{"compound": "WSb14O24", "space_group": "P1, triclinic", "method": "r²SCAN", "electron effective mass [mₑ]": 2.53}